Calculated properties

When intermetallic Rh2MnAl (Fm-3m) is calculated with r2SCAN, for the best-conducting or the mean polarisation (remark: above a zero of ε1 at 1.43 eV that is too damped to count), the energy of the lowest plasmon for the best-conducting or the mean polarisation is 17.53 eV.

When the zirconium molybdenum carbide Zr2Mo2C3 (R-3m) is calculated with r2SCAN, for the best-conducting or the mean polarisation (remark: above a zero of ε1 at 1.64 eV that is too damped to count), the energy of the lowest plasmon for the best-conducting or the mean polarisation is 21.96 eV.

We ran r2SCAN, for the best-conducting or the mean polarisation on intermetallic ThNiAl (P-62m) (remark: above a zero of ε1 at 0.66 eV that is too damped to count) and found that its energy of the lowest plasmon for the best-conducting or the mean polarisation is 14.74 eV.

When the tantalum iron silicide Ta4Fe4Si7 (I4/mmm) is calculated with r2SCAN, for the best-conducting or the mean polarisation (remark: above a zero of ε1 at 0.64 eV that is too damped to count), the energy of the lowest plasmon for the best-conducting or the mean polarisation is 21.43 eV.

When intermetallic WMo2 (Fmmm) is calculated with r2SCAN, for the best-conducting or the mean polarisation (remark: above a zero of ε1 at 1.50 eV that is too damped to count), the energy of the lowest plasmon for the best-conducting or the mean polarisation is 10.91 eV.

We ran r2SCAN, for the best-conducting or the mean polarisation on the nickel aluminum phosphide Ni2AlP (P2_1/c) (remark: above a zero of ε1 at 1.07 eV that is too damped to count) and found that its energy of the lowest plasmon for the best-conducting or the mean polarisation is 20.61 eV.

When SrNiSn2 (Cmcm) is calculated with r2SCAN+rVV10, for the best-conducting or the mean polarisation (remark: above a zero of ε1 at 1.92 eV that is too damped to count), the energy of the lowest plasmon for the best-conducting or the mean polarisation is 12.53 eV.

When ZrNbN2 (P4/mmm) is calculated with r2SCAN, for the best-conducting or the mean polarisation (remark: above a zero of ε1 at 3.59 eV that is too damped to count), the energy of the lowest plasmon for the best-conducting or the mean polarisation is 15.63 eV.